First-principles data

[DFT-PBEsol] C6 Si5 Sn1 (P3m1, #156), uniaxially strained by +4.5% along [0001], zero transverse strain: E(ε) − E(0) = 32.67 meV per atom, axial stress under uniaxial loading (tensile positive) = 19.96 GPa
[PBE+U] Cs1 Mn2 O3 Rb1 (Pnma, #62): ΔE_f = -1.6 eV per atom
[DFT-PBEsol] MnCo4Ni3 (P-4m2), +1.6% biaxial strain in the (100) plane, other dimensions held: average nearest-neighbor distance = 2.456 Å, shortest Co–X distance (X in the first shell) = 2.440 Å, longest Co bond length in the first coordination shell = 2.543 Å
[r²SCAN+D3(BJ)] S5 Se1 Sn3 (P3m1, #156) (remark: doubtful: it includes the strain energy of another functional's geometry): ΔE_f = -0.6 eV per atom